compound  space group  case  theory  result
BaAu3Ga2  P6/mmm  V_Ga[0] center, 36-atom cell, from the pure elements  PET-MAD-S 1.6 (machine-learned potential)  formation enthalpy 0.9 eV
calcite-type FeBO3  R-3c  neutral O vacancy, 40-atom cell  r2SCAN+rVV10  calculated largest energy gap near the Fermi level 1.272 eV; calculated E_gap (HOMO-LUMO) 0.000 eV